DFT results

C2 Ge4 Si5 Zr1 [Pm, monoclinic] by PET-MAD-S 1.6 (machine-learned potential) => lowest zone-centre optic mode frequency (negative when imaginary) 64.86 cm-1
Ga2AlAs3 [Imm2] by GFN1-xTB (tight binding) => lowest zone-centre optic mode frequency (negative when imaginary) 60.43 cm-1
HfF2I2 [Cmmm] by PBE+D3(BJ) => lowest zone-centre optic mode frequency (negative when imaginary) 37.63 cm-1
CdZnTe2 [R3m], +2% biaxial strain in the (0001) plane, other dimensions held by PET-OMat-S (machine-learned potential) => lowest zone-centre optic mode frequency (negative when imaginary) 34.06 cm-1
I6 K4 Pb1 [Pbam, orthorhombic] by MACE-MPA-0 (machine-learned potential) => lowest zone-centre optic mode frequency (negative when imaginary) 10.22 cm-1
Cd5Se4Te [I-4m2] by PET-OMat-S (machine-learned potential) => lowest zone-centre optic mode frequency (negative when imaginary) 30.85 cm-1
ordered Sc0.75Al0.25N [P4/mmm, tetragonal] by PET-OMAD-S+D3(BJ) (machine-learned potential) => lowest zone-centre optic mode frequency (negative when imaginary) 152.2 cm-1
α-quartz silicon dioxide, biaxially strained by -0.5% in the (0001) plane by PET-OMat-S (machine-learned potential) => lowest zone-centre optic mode frequency (negative when imaginary) 121.0 cm-1